Computed values

bare, unpassivated (001) surface of the monoclinic polymorph of HfO₂, surface Hf atom (bonded to 4 O, and to 2 Cl of the adsorbate; 0.8 Å below the adsorbate-free surface's top heavy atom) beside intact adsorbed ZrCl4, surface coverage 0.95 nm⁻²; r2SCAN ΔSCF on r2SCAN+rVV10 geometries (remark: its lab check passed, but had no case like this; the surface is metastable, as it has a lower form; partly dissociated, with a bond stretched by over 18%; its calibration, in a metal, may not carry over; a bond of the surface opens; less sure for a transition metal in a compound); E_B(Hf 4f7/2) (adsorbate-free surface E_vac = 0, calibrated to one experimental line) 22.41 eV